Computed values

[ωB97M-V/SMD//B3LYP-D4 with no outer waters] aqueous conversion of [NbF4(OH)(H2O)] (distorted octahedral, singlet) to [NbF4(OH)(H2O)2] (pentagonal bipyramidal, singlet), atom balance closed with H2O(liq) (remark: not checked against measurements): standard Gibbs energy change at 25 °C = 23.0 kJ/mol
[ωB97M-V//ωB97X-D3(BJ)] gas-phase dissociation SiH(NHMe)⁻ → Si(NHMe)⁻ + H (remark: not checked against measurements; a ground state's spin is unsure; more diffuse functions might bind the anion more; the ion is at best metastable): D(0 K) = 3.18 eV
[binary-encounter-Bethe (BEB) theory on Hartree-Fock orbitals with an ωB97M-V threshold] gaseous Ru(CO)3(tBu-dad), name: tricarbonyl(1,4-di-tert-butyl-1,4-diazabutadiene)ruthenium (remark: not checked against measurements; Hartree-Fock's electronic state may differ from DFT's): total EI cross section (8 eV) = 0.327 Å², total EI cross section (10 eV) = 0.915 Å², total EI cross section (12 eV) = 1.78 Å², total EI cross section (15 eV) = 4.41 Å², total EI cross section (20 eV) = 11.9 Å², total EI cross section (30 eV) = 24.9 Å²
[r2SCAN] zinc-blende AlAs [F-43m], vacancy of As, charge -1, atom: Al with 3 As at 2.48 to 2.68 Å and 1 Al at 2.86 Å, 2.1 Å from the defect (remark: the vacancy's electrons may be shared out unevenly): ground-state Bader charge of Al = 1.31 e, Bader charge difference Δq of Al (defective minus pristine crystal) = -0.68 e
[rev-vdW-DF2] surface-bound CH3O on the (321) facet of molybdenum, supercell area of 1.11 nm²: ΔEf per adsorbate at θ = 11.7 nm⁻² (ref. CH4(g), H2O(g), H2(g)) = 0.04 eV
[PBE0-D3(BJ)/SMD//B3LYP-D4] Ga-P hydrolysis step in acidic wet etching of GaP (modeled by the Ga(OH)2(H2O)-PH2 cluster) with aqueous H3O⁺, hydrolysis reaction, 4 additional explicit waters, etchant concentration 1 mol/L (remark: this method missed its lab check; in ωB97M-V/SMD it lies below a neighboring minimum, so is no barrier from that side; includes the metal's uptake of water; the metal may hold too few waters): ΔG‡(TS2) with respect to the separated reactants for Ga–P bond scission at 25 °C = -3.0 kJ/mol
[PBEsol] tetragonal P42/nmc ZrO2 co-doped with Nb on 6.25% of cation sites and N on 3.12% of anion sites, fully relaxed Zr30Nb2O62N2 supercell, one special quasi-random structure (remark: the same calculation in r2SCAN+rVV10 missed its lab check): mean static dielectric constant at fixed strain = 53.3, minimum principal value of the static relative permittivity tensor at fixed strain = 20.3, middle eigenvalue of the static dielectric tensor at fixed strain = 65.1, maximum principal value of the clamped static dielectric tensor (constant strain) = 74.5
[rev-vdW-DF2] SiH2Cl2 adsorbed on Si-terminated HfSi(210) (axes b < c < a) (remark: this method missed its lab check on binding energies): Gibbs free energy change on adsorption (harmonic) at 200 °C and 10 Pa = -0.48 eV, Gibbs free energy change on adsorption (harmonic) at 300 °C and 10 Pa = -0.23 eV, Gibbs free energy change on adsorption (harmonic) at 400 °C and 10 Pa = 0.03 eV